DFT results

gaseous [(LiBr)2]⁻ (doublet, rearranged, anion of: lithium bromide dimer) was studied in ωB97X-D3(BJ), where its Hirshfeld q<sub>min</sub>(Li) equals -0.24 e, its maximum Hirshfeld atomic charge q<sub>max</sub>(Li) equals 0.26 e, its Hirshfeld q<sub>min</sub>(Br) equals -0.59 e, its maximum Hirshfeld atomic charge q<sub>max</sub>(Br) equals -0.43 e, its lowest Hirshfeld spin population on a single Li atom equals 0.04 and its maximum Hirshfeld atomic spin population for Li equals 0.93.